DFT results

Pm-3m CsCl(100) on Pmmn CrSBr(001) was studied in r²SCAN+rVV10 with HSE06 band edges, where its VBM of CsCl relative to CrSBr equals 0.769 eV and its CBM of CsCl relative to CrSBr equals 5.62 eV.